Computed values

Compound, Space group, System, Method, Remark, Result
wurtzite GaN with 4.17% Mg and 4.17% Sn on the cation sublattice, -, "stress-free, one quasi-random Ga44Mg2Sn2N48 cell, lowest unconstrained path found for polarization reversal in 48 formula units", HSE06 on r²SCAN+rVV10 geometries, -, calculated band gap (at the transition state) 2.87 eV
"α-cristobalite SiO2 (101) slab, OCH3 coverage 4.9 nm⁻²", -, "etch step (*O)3Si(OCH3) + HF(g) + H2O(g) → (*O)3SiF + CH3OH(g) + H2O(g) (HF replacing OCH3, with H2O as the proton's relay), 1.63 nm² cell", HSE06-D3(BJ)//r²SCAN+rVV10 with a CCSD(T) cluster correction, not checked against measurements, "ΔE_ads of the co-adsorbed reactant pair (negative if favorable) -1.00 eV; reaction energy from separated reactants to separated products -0.13 eV; reaction energy ΔE_r (free reactants to adsorbed products, desorption excluded) -0.23 eV; energy required to desorb both gaseous products 0.11 eV"
adsorbate-free β-Si3N4(0001), -, "C atom (in C5H5; bonded to H and 2 C, and to Si of the surface) of reacted MgCp2 (split into C5H5Mg (on N and Si) and C5H5 (on Si)), coverage 0.67 per nm²", r²SCAN on r²SCAN+rVV10 geometries, "the surface is metastable, as it has a lower form; other products may be lower", "ground-state Bader charge of C -0.72 e; Bader atomic charge q(C) in the core-hole final state, hole charge counted -1.42 e; number of electrons gained by the adsorbate on core-hole formation from Bader analysis, which overestimates the charge transfer 0.26"
atomic H on Si-terminated NbSi2(10-12) with 11.7 H per nm² preadsorbed, -, 1.53 nm² cell, rev-vdW-DF2, -, "d_min(H–Si), adsorbate H to surface Si 1.67 Å; d_min(H–Nb), adsorbate H to surface Nb 1.94 Å"
gaseous RhI3, -, -, ωB97X-D3(BJ), -, electric dipole magnitude 1.63 D
Al on Ga's site with added F near the interface of amorphous SiO2 on amorphous InGaZnO4 (model 2), -, 6.4 Å into the amorphous InGaZnO4 from interface 1, TASK, one site in one model; the glass itself may hold the carrier; the passivant doesn't stay bonded at the defect; includes a wider rearrangement of the stack; involves a charge at which the stack's own anions bond to each other; the same calculation in HSE06 missed its lab check, (+2/-1) charge transition level above the a-InGaZnO4 VBM 0.29 eV
pristine iridium (111) substrate, -, "F atom (bonded to C; one of 6 alike) of intact adsorbed hexafluoroacetylacetone (enol), coverage 0.98 per nm²", PBEsol ΔSCF on r²SCAN+rVV10 geometries, not checked against measurements, "core-level F 1s binding-energy shift (relative to F bonded to C in gaseous Hhfac, a mean over 6 such atoms, after adding the adsorbate-free surface's work function) -1.94 eV"
monoclinic ZrO2, P21/c, "Hf on Zr's site next to Y on Zr's site, charge +1, spin 1, about C1 symmetry, nucleus: Zr with 7 O at 2.09 to 2.18 Å, 2.18 Å from the atom with the most spin", PBEsol on HSE06 geometries, the isotropic part is numerically unsure by about 3 MHz; the isotropic part lacks core polarization, isotropic hyperfine parameter a for zirconium-91 9.11 MHz
amorphous In-Ga oxide (In:Ga = 2:1), -, "O atom (bonded to 2 In and 1 Ga; 2.84 Å from the defect) at interstitial H (charge -1; as a hydroxyl; nearest metals In at 2.5 Å, In at 2.7 Å, In at 2.7 Å, In at 2.7 Å and In at 2.8 Å)", r2SCAN, "such values missed their lab check; a learned potential made the glass; metals trap two of the electrons, and in HSE06 such forms are almost never as stable as charge +1; includes a lasting rearrangement of the glass", nuclear quadrupole coupling constant C_Q of ¹⁷O 4.94 MHz; η_Q 0.50
the reaction MoBr2* → MoBr* + Br* on Mo/Si-terminated tetragonal MoSi2(110), -, -, RPBE//rev-vdW-DF2, -, reaction barrier measured from the adsorbed reactant 1.07 eV
hafnium oxide, -, "PKA on the O sublattice, monoclinic baddeleyite structure, axes a < b < c, β = 99°, bonded to 4 Hf, 192-atom cell at 0 K, kicked along [1 0.58 -0.25], 31° from pointing at a bonded neighbour, on a line that passes 1.0 Å from the O atom 2.8 Å ahead, one trajectory after a recoil of 35.7 eV", r²SCAN molecular dynamics, -, excess potential energy over the defect-free crystal at t = 313.05 fs 16.42 eV; excess potential energy over the defect-free crystal at t = 470.54 fs 12.73 eV
grain-boundary diffusion of Mn in the fcc Cu Σ5 (001) twist boundary, -, -, PBEsol, the same calculation in r2SCAN missed its lab check; may depend on the cell's width, E_seg relative to the most stable bulk Cu site (negative = bound) -0.14 eV
"AlN:Sn (P63mc, [Sn] = 3.0×10²¹ cm⁻³, 6.25% of Al sites)", -, "periodic array of neutral dopants, at the undoped r2SCAN lattice, no spin-orbit coupling", TASK on r²SCAN geometries, not checked against measurements; its carriers are neither clearly free nor bound, mean energy of the minority-spin Sn p level in the conduction band (above the valence band edge) 6.65 eV; bottom of the minority-spin Sn p level in the conduction band (above the valence band edge) 6.14 eV; top of the minority-spin Sn p level in the conduction band (above the valence band edge) 7.39 eV; filling of the minority-spin Sn p level in the conduction band 0.0 %; share on Sn of the minority-spin Sn p level in the conduction band 31 %
a free-standing (100) film of 6 cation layers cut from body-centred tetragonal (P42/mnm) GaN, -, "indexed on a 5.5 × 5.5 × 3.2 Å cell, 2×1 cell, with 4 H2O taken up on each face per 35 Å² cell", r²SCAN on r²SCAN+rVV10 geometries, not checked against measurements, formation energy from bulk wurtzite (P63mc) and free H2O molecules at 0 K -147.4 meV per cation; energy of the crystal that it was cut from relative to the bulk wurtzite (P63mc) phase 112.8 meV per cation
bilayer of BiTeI (Te-Bi-I from the bottom) on BiTeI (I-Bi-Te from the bottom) in AcB AcB stacking, -, "sites lettered from the bottom, anions in capitals", LDA, not checked against measurements, total energy minus that of the AcB CbA stacking -51.50 meV per unit cell; van der Waals gap (distance between facing atomic planes) 2.731 Å; interlayer shear frequency ω_S in the rigid-layer model 20.5 1/cm; rigid-layer breathing mode frequency 26.1 1/cm
Si(110):H (1 H per topmost Si), -, "ordered monolayer of the alkene C14H28 (Si-H* + R-CH=CH2 → Si-CH2CH2R*, R = dodecyl), 4.79 molecules per nm², 2 per cell", r²SCAN+rVV10 on rev-vdW-DF2 geometries, not checked against measurements, "ΔE_rxn per molecule (vs uncoated surface + gas, negative if favourable) -2.36 eV"
"zirconium-doped α-Ga2O3, R-3c, with Zr substituting for 1.56% of the Ga atoms (6.5×10²⁰ /cm³)", -, "periodic array of neutral dopants, at the undoped r2SCAN lattice, no spin-orbit coupling", LAK on r²SCAN geometries, not checked against measurements, free electrons per dopant 1
free-standing (101) slab of tetragonal (P42/nmc) Hf0.5Zr0.5O2 with 5 cation layers, -, "indexed on a 3.6 × 3.6 × 5.2 Å cell, Hf and Zr in alternate planes, with 2 H2O taken up on each face per 45 Å² cell", r²SCAN+rVV10, not checked against measurements; it may have no barrier to the lower form; only metastable, relative energy (vs. this slab's lowest-energy structure found) 7 meV per cation
interstitial O near the Si(001)/HfO2 interface, -, "0.6 Å into the Si from interface 2, the lower (001) face of Si against HfO2, bonded to 2 Si at charge +2, bonded to 2 Si at charge 0", HSE06, one site in one model; shallow levels aren't counted, "stable defect charge at E_F − E_V = 0, with E_V that of Si 2 e; q at E_F = E_CBM of Si 0.00 e"
Re, P63/mmc, "free-standing 0.45 nm thick (0001) film, 2 atomic layers, 300 K, current along [1-100]", RPBE on rescaled r²SCAN geometries, not checked against measurements, ballistic conductance per unit width 8.61 G₀/nm; ballistic conductance per unit area 1.48 ×10¹⁵ S/m²; conductance per unit cross section relative to bulk in the ballistic limit 1.35; σ/σ_bulk in the constant relaxation time approximation with τ = τ_bulk 1.23
Al(C2H5)3 adsorbed on Al-terminated RuAl(100) precovered with 1.9 dmbd per nm², -, "1.61 nm² cell, dmbd: 2,3-dimethylbutadiene", r²SCAN+rVV10//rev-vdW-DF2, the same calculation in rev-vdW-DF2 missed its lab check on clean surfaces; the clean surface's cell may differ in width, adsorption energy difference from the bare surface (positive if weaker) 0.70 eV
"dangling bond on a Ga atom bonded to three N, with H added, near the interface of Si3N4 on GaN(1-100)", -, 0.6 Å into the GaN from interface 1, HSE06, one site in one model; a lower structure may be missing; not checked against measurements, defect passivation energy with a reservoir of H2 molecules and a mid-gap Fermi level in GaN (negative for an exothermic reaction) 0.72 eV
"hydroxylated β-Ga2O3(010), with 5.8 terminal OH and 5.8 bridging OH per nm²", -, "Zr atom (in Cl3Zr; bonded to 3 Cl, and to 3 O of the surface) of the adsorbed product of the step O-H* + ZrCl4 → O-ZrCl3* + HCl, coverage 0.73 per nm²", r²SCAN ΔSCF on r²SCAN+rVV10 geometries, not checked against measurements; the product may have lower forms; less sure for a transition metal in a compound, E_B(Zr 3d5/2) − E_B(Zr 3d5/2 of Zr bonded to 4 Cl in gas-phase ZrCl4) -1.89 eV; initial-state contribution to the zirconium 3d5/2 chemical shift from zirconium with 4 bonded chlorine neighbours in ZrCl4 vapour -0.87 eV; screening term in ΔE_B(Zr 3d5/2) relative to Zr bound to 4 Cl in ZrCl4(g) -1.02 eV
alpha-Al2O3, R-3c, "Zn on Al's site next to a vacancy of Al, charge -2, spin 1, about C1 symmetry, nucleus: Al with 6 O at 1.83 to 1.99 Å, 1.92 Å from the atom with the most spin", HSE06, -, ²⁷Al nuclear quadrupole coupling constant (NQCC) 3.21 MHz; quadrupolar asymmetry parameter η_Q 0.46; net unpaired spin inside the atomic Voronoi polyhedron -0.006 electrons; PAW-sphere s spin population of the atom -0.003 electrons; site-projected net spin of p character (PAW sphere) -0.004 electrons; d-orbital spin population in the atom's PAW sphere -0.001 electrons